DFT results

DFT-PBEsol run on WRuCoPt (Pmmm), on the lattice of WRuCoNi finished: near-Fermi-level density of states (DOS, window half-width ≈ 0.2 eV) = 0.781 states/eV per atom, avg. Fermi velocity vF = 3.304 10⁵ m/s, maximum spin magnetic moment on a single atom = 0.000 μ_B
LAK run on chalcopyrite copper gallium diselenide finished: computed bandgap energy = 0.93 eV [lab value: band gap 1.71 eV (chalcopyrite)]
DFT-r2SCAN run on In2STe2 (Imm2, orthorhombic) finished: computed direct gap Eg,dir = 1.506 eV
DFT-PBEsol run on Mg2RbCsAs2 (P4mm, tetragonal) finished: E_form = -0.67 eV/atom
SCAN run on CoLa (R-3m, rhombohedral) (remark: doubtful: it includes the strain energy of another functional's geometry) finished: E_form = -0.01 eV/atom
M08-HX run on InAlAsBi (P-4m2, tetragonal), on the lattice of InAlAsSb finished: computed direct gap Eg,dir = 2.302 eV
PET-OMAD-S (machine-learned potential) run on AlPtHfLi (F-43m, cubic) finished: B0 = 142 GPa
DFT-PBEsol run on Au4Ti3Zr (P4mm, tetragonal) finished: electrical resistivity at 300 K = 20.5 micro-ohm cm